DFT results

According to rev-vdW-DF2//r2SCAN+rVV10, the etch step *In + *OH + HBr(g) → *In-Br + H2O(g) (HBr turning OH into H2O, with its Br going to In) on amorphous InGaZnO4 surface with an OH density of 6.9 nm⁻² (surface unit cell of 1.16 nm²) (remark: not checked against measurements; no saddle was found; one patch of a glass that a learned potential made; the barrier from the intact adsorbed state is unknown; the surface is metastable, as it has a lower form) has an overall barrier (largest rise from any state to a later one, desorption included) of 0.36 eV.